Calculated properties

r2SCAN+rVV10 gives the 8-formula-unit anatase TiO2 cell containing 1 substitutional Be_Ti and 2 interstitial H_i (lowest-energy config. found, stress σ = 0, s.g. P1, ideal anatase axes a ≤ b) (remark: not checked against measurements; includes local shifts around the defects) a site-averaged Ti polar displacement δa of 0.052 Å, a site-averaged Ti polar displacement δb of 0.003 Å, an average polar shift of Ti in the c direction of 0.056 Å and an ionic polarization P_ion (nominal charges) of 13.8 μC/cm2.

r2SCAN+rVV10 predicts that anatase TiO2 with 2 Sc for Ti and 1 O vacancy in 12 formula units (lowest arrangement found, stress-free, space group P1, the ideal anatase cell's axes a ≤ b) (remark: not checked against measurements; includes local shifts around the defects) has a site-averaged Ti polar displacement δa of 0.009 Å, a site-averaged Ti polar displacement δb of 0.008 Å and an average polar shift of Ti in the c direction of 0.012 Å.

LDA gives CaTiO3 with the perovskite structure ((001) layer, -2% equibiaxial strain, Pm space group, pc axes a ≤ b) (remark: not checked against measurements) a site-averaged Ti polar displacement δa of 0.000 Å, a site-averaged Ti polar displacement δb of 0.000 Å and an average polar shift of Ti in the c direction of 0.062 Å.

PBEsol predicts that Ca-doped BaTiO3 perovskite (6 Ca replacing Ba per 8 f.u.) (unstressed P42mc structure, one quasi-random configuration, a ≤ b ≤ c in pseudocubic notation) (remark: not checked against measurements; the perovskite cell's tilts and polarity may come from its cation order; includes local shifts around the defects) has a site-averaged Ti polar displacement δa of 0.000 Å, a site-averaged Ti polar displacement δb of 0.000 Å and an average polar shift of Ti in the c direction of 0.171 Å.